Calculated properties

DFT (r2SCAN) predicts that ZnZr₄S₈ (R3̄m) has a shear modulus of elasticity of 25.9 GPa, a Young's modulus of 65.3 GPa, a Poisson's ratio (μ) of 0.26, a mass density of 4.05 g/cm^3, a bulk modulus −V(∂P/∂V) of 40.8 GPa and an A^U of 2.8.
DFT (r2SCAN) gives lithium orthoplumbate (Li₄PbO₄) (Cmcm) a shear modulus of elasticity of 41.0 GPa, a Young's modulus of 104 GPa, a Poisson's ratio (μ) of 0.26, a mass density of 5.08 g/cm^3, a bulk modulus −V(∂P/∂V) of 70.7 GPa and an A^U of 0.26. Experimentally, Li4PbO4 (Cmcm) has a density of 4.98 g/cm³ (orthorhombic).